DFT results

crystal, symmetry, theory, reciprocal of the direction-averaged inverse hole effective mass [m0]
BaAl2SnO6, Imm2, GGA-PBE, 0.934